Computed values

Q: What does revPBE give for IrO2 (space group Pa-3) (remark: doubtful)?
A: The density of states within about 0.4 eV of the Fermi energy is 0.615 states/eV per atom.

Q: What does rev-vdW-DF2 give for a neutral lattice vacancy in cubic platinum (Pt) (space group Fm-3m) (supercell of 27 atoms)?
A: The density of states within about 0.4 eV of the Fermi energy is 1.383 states/eV per atom.

Task: estimate the PBE result for a neutral Ni-on-Si antisite (4-fold site) in rhombohedral CoNiSi4 (space group R-3m) (supercell of 24 atoms).
Answer: density of states within about 0.4 eV of the Fermi energy 0.376 states/eV per atom

Task: estimate the r2SCAN result for a neutral Ni-on-Si antisite (site 1 of 5) in monoclinic Co4NiSi10 (space group C2/m) (supercell of 45 atoms).
Answer: density of states within about 0.4 eV of the Fermi energy 0.292 states/eV per atom

Q: What does PBEsol give for zirconium sulfocarbide MAX phase?
A: The density of states within about 0.4 eV of the Fermi energy is 0.218 states/eV per atom.

Task: estimate the LDA result for orthorhombic ordered Ta1.5Nb1.5Sn (space group Pmm2) (remark: doubtful).
Answer: density of states within about 0.4 eV of the Fermi energy 0.973 states/eV per atom

Q: What does PBEsol give for rhombohedral lithium gallium ditelluride (LiGaTe2) (space group R3m)?
A: The density of states within about 0.4 eV of the Fermi energy is 0.102 states/eV per atom.

Q: What does PBEsol give for a neutral Si-on-W antisite in orthorhombic W2MoSi6 (space group Fmmm) (supercell of 27 atoms)?
A: The density of states within about 0.4 eV of the Fermi energy is 0.234 states/eV per atom.

Task: estimate the PBEsol result for I incorporated on the Te sublattice in trigonal PdTeSe (space group P3m1) (11.1% I-doped).
Answer: density of states within about 0.4 eV of the Fermi energy 0.436 states/eV per atom

Task: estimate the PBE result for B incorporated on the C sublattice in zinc-blende tantalum monocarbide (on 1 of 16 sublattice sites).
Answer: density of states within about 0.4 eV of the Fermi energy 0.371 states/eV per atom

Task: estimate the r2SCAN+rVV10 result for Zr3SnS8 (space group P-3m1).
Answer: density of states within about 0.4 eV of the Fermi energy 0.062 states/eV per atom

Task: estimate the r2SCAN result for Zr incorporated on the Hf sublattice in C15 HfZn2 (on 1 of 8 sublattice sites) (remark: doubtful).
Answer: density of states within about 0.4 eV of the Fermi energy 0.864 states/eV per atom